Calculated properties

Formula & Symmetry & System & Method & Remark & Result \\
\hline
the aqueous equilibrium [Fe(H2O)6]³⁺ + NH3 ⇌ [Fe(NH3)(H2O)5]³⁺ + H2O & - & - & LC-ωPBE-D3(BJ)/SMD//B3LYP-D4 with no outer waters & the same calculation in ωB97M-V/SMD missed its lab check; the method's mean absolute error on like measurements is 8.8 log units & log K for binding at 25 °C 8.4 \\
α-cristobalite SiO2(101) with 4.9 single silanols per nm² & - & etch step (*O)2ZrF2 + H2O(g) → (*O)ZrF2(OH)···*OH (H2O adding across the Zr-O back bond; once the site has reacted with 1 HF; Zr in place of the reacting Si atom; the site also has a dative bond to *OH), 1.63 nm² cell & transition-state theory on rev-vdW-DF2//r²SCAN+rVV10 & r2SCAN+rVV10 missed its lab check on barriers & log₁₀[r(1 Torr, 250 °C)/s⁻¹] for reaction from the gas phase (r per free site) 3.6; log₁₀[r(1 Torr, 600 °C)/s⁻¹] for reaction from the gas phase (r per free site) 3.2; decadic logarithm of the barrier-crossing rate constant in s⁻¹ from the adsorbed state at 25 °C 2.0; decadic logarithm of the barrier-crossing rate constant in s⁻¹ from the adsorbed state at 250 °C 6.5; decadic logarithm of the barrier-crossing rate constant in s⁻¹ from the adsorbed state at 600 °C 8.9 \\
amorphous InGaZnO₄ generated with a cooling rate of 3 K/ps & - & O atom (bonded to 1 In, 1 Ga and 1 Zn; 3.28 Å from the defect) at interstitial H (charge -1; as H on metal; nearest metals In at 1.8 Å, Ga at 1.9 Å, Ga at 2.5 Å, Ga at 2.8 Å and In at 3.8 Å) & r²SCAN & such values missed their lab check; a learned potential made the glass; usually not the lowest form at this charge; includes a lasting rearrangement of the glass & C_Q (e²qQ/h) of ¹⁷O 4.75 MHz; quadrupole asymmetry parameter η 0.46 \\
oxidation by aqueous H₂O₂ of the Si–H bond in SiGe modeled as a Si(GeH₃)(SiH₃)(OH)–H cluster & - & 3 additional explicit water molecules, 1 M etchant, stepwise oxidation & LC-ωPBE-D3(BJ)/SMD//B3LYP-D4 & this method missed its lab check & reactant-complex free energy at 25 °C, referenced to the free reactants 23.3 kJ/mol; Gibbs energy of the addition intermediate at 25 °C measured from the isolated reactants 81.2 kJ/mol; relative Gibbs energy of TS2 at 25 °C (forming H-O, breaking Si-H and O-O, transferring H, separated reactants = 0) 145.1 kJ/mol; G(product complex) − G(separated reactants) at 25 °C -421.5 kJ/mol \\
a free-standing (110) film of 5 cation layers cut from zinc blende (F-43m) GaN & - & indexed on a 4.5 × 4.5 × 4.5 Å cell, bare & r²SCAN+rVV10 & the same calculation in HSE06 missed its lab check; the k-mesh can miss a band edge & ionisation energy from the bulk band edge (mean of both faces) 6.25 eV \\
a-Si₃N₄ with 4.3 NH₂/nm² and 4.3 NH/nm² & - & reaction N-H* + TaCl5 → N-TaCl4* + HCl, at a gas pressure of 10 Pa, in a 1.16 nm² simulation cell & transition-state theory on r²SCAN+rVV10 & this method missed its lab check on sticking probabilities; includes a surface proton's move; its edge-sharing tetrahedra may be unusually reactive; one patch of a glass that a learned potential made; the adsorbed by-product has given its proton to another atom; the slab has a lower form & lg(r_net / s⁻¹) per site, competing pathways excluded, T = 150 °C 2.1; lg(r_net / s⁻¹) per site, competing pathways excluded, T = 250 °C 3.9; lg(r_net / s⁻¹) per site, competing pathways excluded, T = 350 °C 4.0; lg(r_net / s⁻¹) per site, competing pathways excluded, T = 450 °C 4.0 \\
vacancy-compensated Mg-doped Pca2₁ HfO₂, Mg on 3.12% of cation sites and vacancies on 1.56% of O sites & - & in-plane lattice fixed to the polar phase's (111) plane at -1% biaxial strain, most stable orientation of this phase, one Hf₃₁MgO₆₃ special quasirandom structure & DFT-LDA & not checked against measurements & minimum pseudocubic lattice parameter 4.964 Å; intermediate pseudocubic lattice constant 4.990 Å; longest pseudocubic lattice constant 5.153 Å \\
process e⁻ + IrO(OH)₂ → IrO(OH)⁻ + OH (DEA, gas phase) & - & - & r²SCAN-D4//ωB97X-D3(BJ) & not checked against measurements & thermodynamic threshold (T = 0 K) 1.34 eV \\
InP & F4̄3m, #216 & periodically ordered alloy containing 1 Ga_In per 8 In lattice sites, F4̄3m In₇GaP₈ cell, zero net charge, (111)[112̄] shear deformation with all other strains free to relax & GGA-PBEsol & - & Cauchy shear stress at 21% shear strain 3.65 GPa; Cauchy shear stress at 24.5% shear strain 3.92 GPa; Cauchy shear stress at 28% shear strain 4.09 GPa; Cauchy shear stress at 31.5% shear strain 4.15 GPa; Cauchy shear stress at 35% shear strain 4.10 GPa; Cauchy shear stress at 38.5% shear strain 3.90 GPa \\
pristine tungsten (110) substrate & - & surface W atom (bonded to 10 W, and to C of the adsorbate; level with the adsorbate-free surface's top heavy atom; one of 2 alike) beside the adsorbed product of the step AlMe3 → AlMe2* + Me*, θ = 0.88 nm⁻² & r²SCAN+rVV10 & the product may have lower forms & smallest bonded W–W distance 2.68 Å; longest W–W bond length 3.20 Å; d(W–C_ads) 2.28 Å \\
Mo & Im-3m & free-standing 0.63 nm thick (100) film, 4 atomic layers, with 10.1 F atoms/nm² adsorbed in an ordered layer on the top face, 300 K, current along [001] & PBEsol on rescaled r²SCAN geometries & not checked against measurements & ballistic Landauer conductance per width 7.20 G₀/nm; ballistic conductance per unit cross-sectional area 0.891 ×10¹⁵ S/m²; conductance per unit cross section relative to bulk in the ballistic limit 0.679; conductivity relative to bulk at the same constant relaxation time 0.439 \\
scandium-doped Hf₀.₅Zr₀.₅O₂, monoclinic P21/c polymorph, 12.5% cation-site substitution, 3.12% of O sites vacant as compensation & - & stress-free, Hf₁₄Zr₁₄Sc₄O₆₂ SQS supercell, one configuration & r²SCAN+rVV10 & not checked against measurements & mean optical dielectric constant 4.63 \\
cyclo[CH2CH2CH2CH2CH2CH2] adsorbed on Ru/Si-terminated CsCl-type RuSi(110) & - & - & detailed balance with unit sticking on r²SCAN+rVV10//rev-vdW-DF2 & the same calculation in rev-vdW-DF2 missed its lab check on binding energies & log10 k_des(200 °C) in s⁻¹ 8.9; log10 k_des(300 °C) in s⁻¹ 10.0; log10 k_des(400 °C) in s⁻¹ 10.7 \\
free-standing monolayer 1T-PtSe₂ with one Pt vacancy and one adsorbed Sn atom & - & adsorbed from below & r²SCAN+rVV10 & the atom pulls one of the sheet's from its place & atoms-in-molecules (AIM) charge on Sn 0.78 e; Hirshfeld-partitioned spin magnetization on Sn 0.16 μ_B; total magnetization 2 μ_B; minimum Sn–Pt separation 2.70 Å \\
an intermediate of the gas-phase ligand exchange TaCl5 + BH3 → TaHCl4 + BH2Cl & - & singlet, with both the old and the new bonds & r²SCAN-D4//ωB97X-D3(BJ) & not checked against measurements & H − H(separated reactants) at 298 K -78.5 kJ/mol \\
rutile phase of TiO₂ & - & film orientation: (001), biaxial strain: -2%, space group: P42/mnm, axes: ideal rutile cell with a ≤ b & GGA-PBEsol & the same calculation in PBEsol on the r2SCAN+rVV10 structure missed its lab check & electronic dielectric constant along a 7.56; electronic dielectric constant ε_∞ along b 7.56; ε_∞ along c 8.71 \\